DFT results

Crystal & Symmetry & System & Method & Remark & Substitutional energy [eV] \\
\hline
InGaSSe & R3m, rhombohedral & substitutional Cl on the S site (next to 3 In), substituted fraction x = 1/8 & r2SCAN+D3(BJ) & - & 0.76 \\
BiVS4 (bismuth vanadium sulfide) & P-6m2, hexagonal & substitutional Cd on the Bi site, substituted fraction x = 1/4 & LDA & doubtful: it includes the strain energy of another functional's geometry & -0.45 \\
Mg2AgCuSb2 & R3m & Cd substituting for Cu, 1 in 4 & PET-OMat-S (machine-learned potential) & - & 0.83 \\
Zn4SO3 & P-43m, cubic & substitutional F on the O site, substituted fraction x = 1/12 & revPBE+D3 & doubtful: it includes the strain energy of another functional's geometry & -0.19 \\